DFT results

V2MnPd6 (space group C2/m, monoclinic)
functional: DFT-r2SCAN
resistivity times mean free path along worst axis: 18.3 ×10⁻¹⁶ Ω m²
spin polarisation of current: 22 %

Mn2RuPt9 (space group P4/mmm, tetragonal)
functional: DFT-r2SCAN
resistivity times mean free path along worst axis: 13.9 ×10⁻¹⁶ Ω m²
spin polarisation of current: 23 %

Au4In (space group C2/m, monoclinic)
functional: DFT-r2SCAN
resistivity times mean free path along worst axis: 9.75 ×10⁻¹⁶ Ω m²

Y2Pd3AuSi4 (space group P-4m2, tetragonal)
functional: DFT-r2SCAN
resistivity times mean free path along worst axis: 21.0 ×10⁻¹⁶ Ω m²